According to r2SCAN, Na3Mn2ScSe6 in C2/m has a Drude plasma frequency of 1.43 eV, a √⟨v_F²⟩ of 2.16 ×10⁵ m/s, a resistivity–mean free path product (ρλ) of 55.6 ×10⁻¹⁶ Ω m², a ħω_p,min of 0.94 eV, a maximum Drude plasma frequency of 1.68 eV and a ρ × λ (best axis) of 41.6 ×10⁻¹⁶ Ω m². At the r²SCAN+rVV10 level, Ba₂BiS₅Zn in Cmc2₁ shows a Drude plasma frequency of 1.41 eV, a √⟨v_F²⟩ of 1.86 ×10⁵ m/s, a resistivity–mean free path product (ρλ) of 48.7 ×10⁻¹⁶ Ω m², a ħω_p,min of 1.10 eV, a maximum Drude plasma frequency of 1.57 eV and a ρ × λ (best axis) of 41.1 ×10⁻¹⁶ Ω m².